Simulation summary

| compound | symmetry | case | method | remark | result |
|---|---|---|---|---|---|
| tetragonal IrNi₂ | I4/mmm, No. 139 | platinum substituting for iridium, with 11.1% platinum | optB86b-vdW | - | density of states within about 0.4 eV of the Fermi level 1.700 states/eV per atom |
| orthorhombic RuIrO₄ | Cmmm, No. 65 | neutral vacant iridium site, supercell size: 24 atoms | HISS | - | density of states within about 0.4 eV of the Fermi level 0.196 states/eV per atom |
| trigonal ScPdP | P31m, No. 157 | neutral vacant phosphorus site (next to 6 Pd and 3 Sc), supercell size: 27 atoms | r2SCAN+D3(BJ) | - | density of states within about 0.4 eV of the Fermi level 0.236 states/eV per atom |
| orthorhombic Zr₄AlN₂ | Cmcm, No. 63 | phosphorus substituting for nitrogen, with 25% phosphorus | HSE06 | - | density of states within about 0.4 eV of the Fermi level 0.321 states/eV per atom |
| rhombohedral PdRhSe₃ | R-3, No. 148 | - | optB88-vdW | - | density of states within about 0.4 eV of the Fermi level 0.565 states/eV per atom |
| monoclinic CuMnSeTe | Cm, No. 8 | neutral manganese-on-copper antisite, supercell size: 32 atoms | r²SCAN | - | density of states within about 0.4 eV of the Fermi level 0.463 states/eV per atom; spin polarisation near the Fermi level 3.59 %; net spin moment of the cell 4.137 μB; largest spin moment on one atom 4.301 μB |
| tetragonal Ti₂Ag | I4/mmm, No. 139 | hafnium substituting for silver, 1/9 substitution | PBEsol | - | density of states within about 0.4 eV of the Fermi level 0.924 states/eV per atom |
| L12 TaCo3 | Pm-3m | Mg substituting for Ta, 1 in 8 | HSE06 | - | density of states within about 0.4 eV of the Fermi level 0.283 states/eV per atom |
| orthorhombic Ca₅Zn₃ | Fmmm, No. 69 | - | r²SCAN | - | density of states within about 0.4 eV of the Fermi level 0.813 states/eV per atom |
| γ′-TiCo₃ | - | lithium substituting for titanium, 1/8 substitution | PBEsol | - | density of states within about 0.4 eV of the Fermi level 1.226 states/eV per atom; spin polarisation near the Fermi level -53.49 %; net spin moment of the cell 24.08 μB; largest spin moment on one atom 1.260 μB |
| orthorhombic ZrCoZn₄ | Pmma, No. 51 | neutral zinc-on-cobalt antisite, supercell size: 24 atoms | LDA | - | density of states within about 0.4 eV of the Fermi level 0.487 states/eV per atom |
| tetragonal spinel ZnV₂O₄ | - | lead substituting for zinc, 1/4 substitution | PBEsol | not the ground state | density of states within about 0.4 eV of the Fermi level 0.568 states/eV per atom; spin polarisation near the Fermi level 77.94 %; net spin moment of the cell 15.82 μB; largest spin moment on one atom 1.641 μB |
| tetragonal MgFe₂Pd₉ | P4/mmm, No. 123 | - | OFR2 | - | density of states within about 0.4 eV of the Fermi level 0.833 states/eV per atom; spin polarisation near the Fermi level -24.84 %; largest spin moment on one atom 3.290 μB |
| tetragonal Sc₂SnS₄ | P4/mmm, No. 123 | nitrogen substituting for sulfur (next to 4 Sc and 2 Sn), with 12.5% nitrogen | PBEsol | - | density of states within about 0.4 eV of the Fermi level 0.268 states/eV per atom |
| tetragonal MgY₂In₉ | P4/mmm, No. 123 | neutral vacant yttrium site, supercell size: 24 atoms | r²SCAN | - | density of states within about 0.4 eV of the Fermi level 0.435 states/eV per atom |
| trigonal Hf₆BGe₂ | P31m, No. 157 | - | rev-vdW-DF2 | - | density of states within about 0.4 eV of the Fermi level 0.684 states/eV per atom |